Computed values

tetragonal CoFePt6 (P4/mmm, No. 123) by DFT-r2SCAN -> quadrupole asymmetry parameter for cobalt 0.57
orthorhombic B2Ir2RhSc (Cmmm, No. 65) by DFT-r2SCAN -> quadrupole asymmetry parameter for rhodium 0.69
tetragonal AgPt2Y5 (I4/mcm, No. 140) by DFT-r2SCAN -> quadrupole asymmetry parameter for silver 0.00
NbFe2Ir (P4/mmm) by DFT-r2SCAN -> quadrupole asymmetry parameter for iron 0.19
monoclinic Ag2Al2Au3 (C2/m, No. 12) by DFT-r2SCAN -> quadrupole asymmetry parameter for silver 0.15
orthorhombic Ir6RhTi5 (Immm, No. 71) by DFT-r2SCAN -> quadrupole asymmetry parameter for rhodium 0.28
triclinic Fe3Ir6Rh2 (P-1, No. 2) by DFT-r2SCAN -> quadrupole asymmetry parameter for rhodium 0.14
tetragonal B2BeIr5Mg2 (P4/mbm, No. 127) by DFT-r2SCAN -> quadrupole asymmetry parameter for boron 0.18
HfPd2Au6 (C2/m) by DFT-r2SCAN -> quadrupole asymmetry parameter for hafnium 0.66
orthorhombic Au10BaIn2 (Fmmm, No. 69) by DFT-r2SCAN -> quadrupole asymmetry parameter for barium 0.77
tetragonal Ga3GeIr4La2 (P-4m2, No. 115) by DFT-r2SCAN -> quadrupole asymmetry parameter for lanthanum 0.13
triclinic F6FeO2 (P-1, No. 2), iron-57 Mössbauer spectra by r2SCAN+rVV10 -> quadrupole asymmetry parameter for iron 0.22
monoclinic Bi2Cl8Hg3S2 (C2/m, No. 12) by r2SCAN+rVV10 -> quadrupole asymmetry parameter for bismuth 0.24
orthorhombic CeHgSe3Tl (Cmcm, No. 63) by r2SCAN+rVV10 -> quadrupole asymmetry parameter for thallium 0.66, electric field gradient Vzz at Hg -19.4 ×10²¹ V/m², quadrupole asymmetry parameter for mercury 0.27, magnitude of the Hg quadrupole coupling constant 182 MHz, highest ν_NQR(Hg) 92.1 MHz
hexagonal InIr2La3Mg3 (P-62m, No. 189) by DFT-r2SCAN -> quadrupole asymmetry parameter for lanthanum 0.11
monoclinic Au2InRhSr8 (P2/m, No. 10) by DFT-r2SCAN -> quadrupole asymmetry parameter for rhodium 0.02, electric field gradient Vzz at Au 6.01 ×10²¹ V/m², quadrupole asymmetry parameter for gold 0.17, magnitude of the Au quadrupole coupling constant 79.5 MHz, highest ν_NQR(Au) 39.9 MHz